Computed values

Al4CO4 (Cmc21), +4.5% shear strain between [010] and [100] by MGGAC → median energy of the optical transitions 10.37 eV
MgO (P3m1), same cell size and shape as ZnO by PBEsol → median energy of the optical transitions 8.955 eV
SrHfPb2O6 (F-43m), on the lattice of CaHfPb2O6 by HSE06+BSE → median energy of the optical transitions 6.720 eV
CN$_6$O (Pnma), P = 3 GPa by r²SCAN+D3(BJ) → median energy of the optical transitions 6.706 eV
Na$_2$HF (P4/mmm) by PBEsol → median energy of the optical transitions 7.206 eV
β-GaSe, -0.5% uniaxial deformation along [0001] by LDA → median energy of the optical transitions 4.447 eV
BiNbO$_4$ (Cmcm) by PBEsol → median energy of the optical transitions 6.633 eV
Rb2SnH5F (I4mm), +0.75% uniaxial strain along [100] by HSE06+BSE → median energy of the optical transitions 6.273 eV
PbSiO$_3$ (Pmmn) by SCAN → median energy of the optical transitions 7.439 eV
TiO2 (P63/mmc) by r2SCAN → median energy of the optical transitions 6.894 eV
LaAlSe$_2$ (Cm), P = 3 GPa by r2SCAN → median energy of the optical transitions 3.180 eV
ordered CaSn$_{0.5}$Ge$_{0.5}$O$_3$ (I4/m) by r2SCAN → median energy of the optical transitions 9.456 eV